Calculated properties

PBEsol run on D022 tantalum trialuminide, zinc replacing tantalum (ZnTa), sublattice concentration 1/9 finished: energy of substitution = 2.13 eV
r2SCAN+SOC run on Mo₃VSe₇Te (space group Cm, monoclinic), iodine replacing selenium (I_Se) (site 3 of 5), sublattice concentration 1/28 (remark: doubtful: it includes the strain energy of another functional's geometry) finished: energy of substitution = 0.63 eV
PET-MAD-S 1.6 (machine-learned potential) run on HfPt₃Se₆Te₂ (space group P3m1, trigonal), bismuth replacing selenium (BiSe) (site 2 of 6), sublattice concentration 1/18 (remark: doubtful: it includes the strain energy of another functional's geometry) finished: energy of substitution = 0.38 eV
HSE06 run on Sc₂Pt₄AlSi (space group Amm2, orthorhombic), silver replacing platinum (AgPt) (next to 2 Al, 4 Pt, 4 Sc and 1 Si), sublattice concentration 1/24 finished: energy of substitution = 1.90 eV
OFR2 run on Fe₄Al₃B₂ (space group P4/mmm, tetragonal), zinc replacing aluminum (ZnAl) (next to 2 Al, 4 B and 8 Fe), sublattice concentration 1/12 (remark: doubtful: it includes the strain energy of another functional's geometry) finished: energy of substitution = 1.51 eV
PBEsol run on D03 triiron aluminide, germanium replacing aluminum (GeAl), sublattice concentration 1/8 finished: energy of substitution = 0.00 eV
r2SCAN+SOC run on YCoGa (space group P31m, trigonal), mercury replacing gallium (HgGa), sublattice concentration 1/9 (remark: doubtful: it includes the strain energy of another functional's geometry) finished: energy of substitution = 0.61 eV
r2SCAN+rVV10 run on MnFeSi₄ (space group P4/mmm, tetragonal), germanium replacing silicon (GeSi) (next to 4 Mn and 1 Si), sublattice concentration 1/36 (remark: doubtful: it includes the strain energy of another functional's geometry) finished: energy of substitution = 0.52 eV
PBEsol run on LaNi4Cu (space group F-43m), Cd substituting for Cu, 1 in 4 finished: energy of substitution = -0.66 eV
LDA run on LiLuC₂O₆ (space group R-3, rhombohedral), barium replacing lutetium (BaLu), sublattice concentration 1/4 (remark: doubtful: it includes the strain energy of another functional's geometry) finished: energy of substitution = 3.68 eV
r2SCAN run on cubic BaFeO₃ (space group Pm-3m, cubic), antimony replacing iron (SbFe), sublattice concentration 1/7 (remark: doubtful) finished: energy of substitution = -1.36 eV
PET-OMAD-S (machine-learned potential) run on MgCd4S2Se3 (space group Cm), In substituting for Cd (site 2 of 4), 1 in 12 finished: energy of substitution = 0.50 eV